DFT results

According to GGA-PBEsol, a neutral Pt antisite on the Au site (site 5 of 5) in Au15Pt in P-6m2 (32-atom cell, Pt-rich) has a ΔEf of 0.17 eV.
At the SevenNet-l3i5 (machine-learned potential) level, the neutral O self-interstitial in lacroixite (AlFNaO4P) (48-atom cell, from the pure elements) shows a ΔEf of 2.35 eV.